With PBEsol+DMFT, we obtain for the neutral point defect Sn_{Co} in La5CoSn (space group P4/mmm, No. 123) (28-atom supercell) a maximum long-time d-shell magnetic moment in the paramagnetic phase of 0.160 μB and an instantaneous d-shell moment (maximum over sites) of 1.474 μB.
With r²SCAN, we obtain for the point defect Bi_{In} in In3Te4 (space group P-43m, No. 215) (1 of 12 replaced) an average DOS within approximately ±0.4 eV of the Fermi level of 0.330 states/eV per atom.
With r²SCAN, we obtain for the point defect Sc_{Ti} (site 1 of 2) in TaTi3C4 (space group Cmmm, No. 65) (1 of 12 replaced) a substitutional energy of 0.7 eV.
Calculations on AuSn2Sb (space group R3m, No. 160) with PBEsol+D3(BJ) yield a computed bandgap of 0.0 eV.
Calculations on a neutral Ge-on-Si antisite (next to 3 C and 1 Ge) in Si3C2Ge (space group C222) (24-atom cell) with optB88-vdW yield an average DOS within approximately ±0.4 eV of the Fermi level of 0.106 states/eV per atom.
Calculations on Ti3GaO6 (space group R3, No. 146) with r²SCAN yield a density ρ of 4.934 g/cm3, a mean nearest-neighbour (NN) spacing of 1.959 angstrom, a lattice parameter along the a axis of 5.079 angstrom, an avg. distance from Ga to its 6 NNs of 2.010 angstrom and an avg. distance from Ti to its 6 NNs of 2.058 angstrom.
Calculations on Ba3Sr2Pd (space group Immm, No. 71) with HSE06 yield a computed bandgap of 0.0 eV.
With HSE06, we obtain for the (11-20) surface of NaCrSe2 (space group R3m) (3.7 Å film) a largest single-site spin moment (m_max) of 3.296 μB.
Calculations on the point defect Te_{S} (site 2 of 2) in ZrSSe (space group Pmn2_1, No. 31) (12.5% Te doping) with DD-r2SCANH yield a computed largest Eg near the Fermi energy of 1.067 eV and a computed E_LUMO − E_HOMO of 1.067 eV. In the lab, ZrSSe (P-3m1) shows a band gap of 1.46 eV (single crystal, n-type, approximate).
Calculations on the (010) surface of YNiZn3 (space group P21/m) (6.0 Å film) with r²SCAN yield a surface energy σ of 1.3 J/m2.
Calculations on CaMgAg4Au (space group I-4m2, No. 119) with rVV10 (remark: doubtful: it includes the strain energy of another functional's geometry) yield a mixing energy relative to CaMgAg5 and CaMgAu5 in the I-4m2 structure of 4.852 meV atom⁻¹.
With HISS, we obtain for a 2D sheet of HMnCl3 (space group P-1, No. 2) (thickness 1 layer) (remark: not the ground state) a magnetic moment of 1.0 Bohr magnetons per atom.